Computed values

## BaTiV$_{2}$O$_{8}$ (No. 12)
DFT-r2SCAN results
E$_{form}$: -3.0 eV atom⁻¹